With r2SCAN with spin–orbit coupling, we obtain for BaP<sub>2</sub>TeS<sub>8</sub> (R-3, No. 148) a valence-band spin splitting Δ<sub>v</sub> of 0.00 meV, a valence-band spin-splitting constant of 0.00 eV Å, a spin splitting of the conduction band of 0.00 meV and a coefficient α of the linear-in-k spin splitting in the conduction band of 0.00 eV Å.
With r²SCAN, we obtain for BaMg2Zn6 (Immm) an interband imaginary permittivity ε″ at 0.5 eV of 54, an interband imaginary permittivity ε″ at 0.75 eV of 56, an interband imaginary permittivity ε″ at 1 eV of 47, an interband imaginary permittivity ε″ at 1.25 eV of 36, an interband imaginary permittivity ε″ at 1.5 eV of 22 and an interband imaginary permittivity ε″ at 2 eV of 18.
Calculations on RbPbBeBr5 (C2/c) with r2SCAN+rVV10 yield a mean atomic volume of 34.0 Å^3/atom.
With r²SCAN, we obtain for NaBaVO<sub>4</sub> (Cmcm, No. 63) a mean atomic volume of 17.1 Å^3/atom.
Calculations on AgInSeS (Cc, No. 9) with r2SCAN+rVV10 yield a ΔE(VB1–VB2) of 0.08 eV.
With r²SCAN, we obtain for Ag<sub>4</sub>Ga<sub>3</sub>Al (C2/m, No. 12) a d<sub>NN</sub>(Ag–Ga) of 2.75 Å and a d<sub>NN</sub>(Ag–Al) of 2.77 Å.
With r2SCAN+rVV10, we obtain for Sr<sub>6</sub>Bi<sub>2</sub>SbP (P2<sub>1</sub>/c, No. 14) an electron mass in a direction 14° away from the perpendicular to the b–c plane of 0.18 m_e and an electron effective mass perpendicular to that direction of 0.16 m_e.
With r2SCAN+rVV10, we obtain for C20H15OPS2 (P-1) a mean atoms-in-molecules (AIM) basin volume for C of 11.7 Å^3, a mean atoms-in-molecules (AIM) basin volume for H of 6.4 Å^3, a mean atoms-in-molecules (AIM) basin volume for P of 4.9 Å^3, a mean atoms-in-molecules (AIM) basin volume for O of 18.0 Å^3 and a mean atoms-in-molecules (AIM) basin volume for S of 24.2 Å^3.
Calculations on Zr<sub>2</sub>NiIr<sub>2</sub>CuAl<sub>2</sub> (P-4m2, No. 115) with r²SCAN yield a mean atomic volume of 15.4 Å^3/atom.
With r²SCAN, we obtain for CaAg<sub>2</sub>Ge (Cmc2<sub>1</sub>, No. 36) a 3d-projected local density of states at the Fermi level per eV per calcium atom of 0.31, a 4d-projected local density of states at the Fermi level per eV per silver atom of 0.053, a 4s-projected local density of states at the Fermi level per eV per germanium atom of 0.017 and a 4p-projected local density of states at the Fermi level per eV per germanium atom of 0.51.
With r2SCAN+rVV10, we obtain for Li<sub>2</sub>BaSb<sub>2</sub> (I4/mmm, No. 139) a mean atoms-in-molecules (AIM) basin volume for Li of 3.9 Å^3, a mean atoms-in-molecules (AIM) basin volume for Ba of 29.4 Å^3 and a mean atoms-in-molecules (AIM) basin volume for Sb of 48.4 Å^3.
Calculations on NbCoRhIr (Pmmm) with r²SCAN yield a mean atoms-in-molecules (AIM) basin volume for Nb of 11.7 Å^3, a mean atoms-in-molecules (AIM) basin volume for Co of 11.1 Å^3, a mean atoms-in-molecules (AIM) basin volume for Rh of 15.4 Å^3 and a mean atoms-in-molecules (AIM) basin volume for Ir of 17.8 Å^3.
Calculations on Y<sub>2</sub>ZrCo (Pnma, No. 62) with r²SCAN yield a magnetisation μ<sub>0M</sub> of 0.040 T and a Fermi-level spin polarization of 15 %.
Calculations on Nb<sub>4</sub>Ir<sub>5</sub>Ga (Pmmm, No. 47) with r²SCAN yield a real part of the dielectric constant at a wavelength of 633 nm of 10 and a dielectric loss factor ε″ at 633 nm wavelength of 27.
Calculations on La<sub>2</sub>AuZn<sub>4</sub>Ge<sub>3</sub> (P-4m2, No. 115) with r²SCAN yield a C<sub>abs</sub>/V of a small sphere in water (400–700 nm) of 12 μm²/μm³ and a C<sub>abs</sub>/V of a small sphere in water (700–1350 nm) of 4.7 μm²/μm³.
With r²SCAN, we obtain for PtInSi (P4/nmm) a product of resistivity and electron mean free path along the least favourable axis of 20.7 ×10⁻¹⁶ Ω m².